DFT results

a-SiO₂ with a surface OH coverage of 4.1 per nm², reaction O-H* + Ru(dmbd)(CO)3 → O-Ru(CO)3(dmbd·H)* (Ru(dmbd)(CO)3 = tricarbonyl(2,3-dimethylbutadiene)ruthenium) at a full inhibitor layer of butylphosphonic acid (bound by BuPO3H2 + OH* → PC4H10O3* + H2O; 3.4 per nm²), 1.45 nm² slab cell, gas phase at 10 Pa
functional: transition-state theory on rev-vdW-DF2//r2SCAN+rVV10
remark: not checked against measurements; from a constrained structure, not a true saddle; one patch of a glass that a learned potential made; the final products' energy is unknown; the slab has a lower form; with estimated vibrations
log10 of the net rate per site in s⁻¹, ignoring competing reactions (150 °C): -59.8
log10 of the net rate per site in s⁻¹, ignoring competing reactions (250 °C): -48.5
log10 of the net rate per site in s⁻¹, ignoring competing reactions (350 °C): -40.9

gas-phase reaction Sn(NEt2)4 → Sn(NEt2)3 + NEt2
functional: a collision-limit estimate on ωB97M(2)//PBE0-D3(BJ)
remark: not checked against measurements
log10 of an upper bound on the high-pressure rate constant in s⁻¹ (200 °C): -5.7
log10 of an upper bound on the high-pressure rate constant in s⁻¹ (300 °C): -1.0
log10 of an upper bound on the high-pressure rate constant in s⁻¹ (400 °C): 2.3

initially bare InP(110), after adsorbing 5.4 H per nm², reaction 1/2 H2(g) → H(surface), 1.47 nm² cell
functional: rev-vdW-DF2//r2SCAN+rVV10
remark: r2SCAN+rVV10 missed its lab check on metals
mean reaction energy (from zero up to this coverage): -0.17 eV
mean reaction energy (from 4.1 per nm² up to this coverage): -0.27 eV

wurtzite Zn₀.₆₇Mg₀.₃₃O containing 4.17 at.% strontium relative to total cations, fully relaxed Zn₃₀Mg₁₆Sr₂O₄₈ supercell, one special quasi-random structure
functional: HSE06
remark: this method missed its lab check
computed band gap (counting any defect levels): 3.34 eV

aqueous Si-Sn scission with HF as the etching species (SiF₃-SnH₃ cluster for SiGeSn), 3 extra explicit H2O, [etchant] = 1 M, associative pathway
functional: PBE0-D3(BJ)/SMD//B3LYP-D4
remark: this method missed its lab check; in ωB97M-V/SMD it lies below a neighboring minimum, so is no barrier from that side
Gibbs energy of the fourth transition state relative to the separated reactants (H transfer, 25 °C): 36.8 kJ/mol

amorphous In-Ga-Zn oxide (In:Ga:Zn = 10:1:1), O atom (bonded to 3 In and 1 Zn; 3.26 Å from the defect) at interstitial H (charge -1; as a hydroxyl; nearest metals In at 2.6 Å, Ga at 2.7 Å, In at 2.7 Å, In at 3.1 Å and Zn at 3.2 Å)
functional: r2SCAN
remark: not checked against measurements; a learned potential made the glass; metals trap two of the electrons, and in HSE06 such forms are almost never as stable as charge +1; includes a lasting rearrangement of the glass; without the cell's charged background, about 0.2 eV higher per unit of positive charge; with the core hole its sign may differ
initial-state O 1s binding-energy shift (relative to its element's mean in the defect-free film): 0.08 eV
initial-state O 1s binding-energy shift (relative to the same atom without the defect): 0.04 eV

Hf(NEt2)4 adsorbed on β-Si3N4(0001) with 6.0 NH2 and 6.0 NH per nm², coverage 0.67 × 10¹⁴ cm⁻², molecular state
functional: rev-vdW-DF2//r2SCAN+rVV10
remark: not checked against measurements
adsorption energy (negative if bound): -0.83 eV

rutile TiO2, (110) film at +1% biaxial strain, space group Imma, the ideal rutile cell's axes a ≤ b
functional: PBEsol on r2SCAN+rVV10 geometries
remark: this method missed its lab check; its symmetry isn't settled
optical permittivity along a: 7.24
optical permittivity along b: 7.24
optical permittivity along c: 8.74

amorphous InGaZnO4, O atom (neighbours Ga at 1.88 Å (which has 4 O), Zn at 2.04 Å (4 O), Zn at 2.04 Å (5 O), In at 2.14 Å (5 O)), defect-free, quenched sample 6
functional: HSE06 ΔSCF on r2SCAN geometries
remark: not checked against measurements; a learned potential made the glass
core-level O 1s binding-energy shift (relative to its element's mean in the defect-free film): 0.70 eV

the gas-phase dissociation WO2 → WO + O
functional: CCSD(T)//ωB97X-D3(BJ)
remark: not checked against measurements; some of this molecule's thresholds have a large triples correction; a ground state's spin is unsure
bond dissociation energy at 0 K: 6.71 eV

AuTl₂ (I4/mcm, #140), after r2SCAN structural relaxation
functional: r2SCAN + Boltzmann transport with a constant mean free path
remark: this method missed its lab check; the bands' parts of the mean Hall coefficient nearly cancel, so unequal scattering could change even its sign
apparent carrier density from the size of the mean Hall coefficient at 295 K: 2.41 ×10²² cm⁻³
Hall mobility at 295 K per nm of mean free path: 1.51 cm²/(V s)

gas-phase ligand exchange Pt(CH3)3Cp + SiH2Cl2 → Pt(CH3)2CpCl + SiH2ClCH3
functional: r2SCAN-D4//ωB97X-D3(BJ)
remark: not checked against measurements
reaction enthalpy at 298 K: 14.8 kJ/mol

initially pristine wurtzite-phase ZnO (10-10) after 1 O → 2 F exchange at 6.0 O per nm², cell area 1.34 nm²
functional: r2SCAN+rVV10
number of broken back bonds in the cell: 0.0

SiH₄ adsorbate on TaSi₂(10-12), Si-terminated
functional: optB88-vdW//rev-vdW-DF2
remark: the same calculation in rev-vdW-DF2 missed its lab check; some starts fell apart, so it may be short-lived
adsorption energy (negative if bound): -0.65 eV

BaCu₄As₂ (R-3m, #166), after r2SCAN structural relaxation
functional: r2SCAN + Boltzmann transport with a constant mean free path
remark: this method missed its lab check
apparent carrier density from the size of the mean Hall coefficient at 295 K: 1.27 ×10²² cm⁻³
Hall mobility at 295 K per nm of mean free path: 1.49 cm²/(V s)

gas-phase dissociative electron attachment e⁻ + Te(OMe)2 → Te(OMe)⁻ + OCH3
functional: ωB97M-V//ωB97X-D3(BJ)
remark: not checked against measurements
thermochemical threshold energy at 0 K: 0.42 eV